Compound  Method  Ideal work of separation (W_sep) [J m⁻²]  Shortest film–substrate distance [angstrom]  Interface dipole Δ [eV]
cubic BP(110)/tetragonal PtS(101)  r²SCAN+rVV10  1.35  1.93  -0.0937